Calculated properties

Task: estimate the PBE0@PBE result for a sheet of Bi3SbSe6 (+2% uniaxial strain in its plane, at right angles to a shortest lattice vector, other dimensions held) (remark: doubtful).
Answer: VBM depth below vacuum 6.38 eV

Task: estimate the DFT (PBE) result for a sheet of ordered W$_{0.5}$Mo$_{0.5}$Se$_{2}$.
Answer: VBM depth below vacuum 5.22 eV

Q: What does TPSS give for a sheet of BiInSe$_{3}$ (under an in-plane biaxial strain of +1.5%) (remark: doubtful)?
A: The VBM depth below vacuum is 5.88 eV.

Q: What does DFT (PBEsol) give for a sheet of Sb$_{2}$SeTe$_{2}$ (under an in-plane biaxial strain of -1.5%) (remark: doubtful)?
A: The VBM depth below vacuum is 5.30 eV.

Task: estimate the DFT (PBE) result for a sheet of tin selenide (under an in-plane biaxial strain of +0.75%).
Answer: VBM depth below vacuum 4.43 eV

Task: estimate the DFT (PBEsol) result for a sheet of germanium selenide (under an in-plane biaxial strain of -1.5%).
Answer: VBM depth below vacuum 4.01 eV

Task: estimate the DFT (PBEsol) result for a sheet of tin disulfide.
Answer: VBM depth below vacuum 6.75 eV

Q: What does r2SCAN meta-GGA give for a sheet of GeBi$_{2}$S$_{4}$ (remark: doubtful)?
A: The VBM depth below vacuum is 6.29 eV.

Task: estimate the r2SCAN meta-GGA result for a sheet of MnFeBr$_{4}$ (+4% in-plane uniaxial strain perpendicular to the shortest lattice vector, other dimensions fixed).
Answer: VBM depth below vacuum 5.53 eV

Task: estimate the DFT (PBE) result for a sheet of HfSnS$_{4}$.
Answer: VBM depth below vacuum 6.61 eV

Task: estimate the DFT (PBEsol) result for a sheet of aluminum nitride (uniaxially strained by +1.6% along a shortest lattice vector, transverse dimensions unchanged).
Answer: VBM depth below vacuum 5.41 eV

Q: What does HSEsol give for a sheet of ScSbSeTe$_{2}$ (remark: doubtful)?
A: The VBM depth below vacuum is 6.11 eV.

Task: estimate the DFT-LDA result for a sheet of Si$_{3}$C$_{5}$ (remark: doubtful).
Answer: VBM depth below vacuum 5.15 eV

Q: What does r2SCAN meta-GGA give for a sheet of iron oxychloride?
A: The VBM depth below vacuum is 6.85 eV.

Q: What does r²SCAN+D3(BJ) give for a sheet of SnSiS$_{2}$Se$_{2}$ (under an in-plane biaxial strain of +6%) (remark: doubtful)?
A: The VBM depth below vacuum is 6.86 eV.

Task: estimate the HSE06@PBE result for a sheet of In2Ga2SSe3 (remark: doubtful).
Answer: VBM depth below vacuum 6.43 eV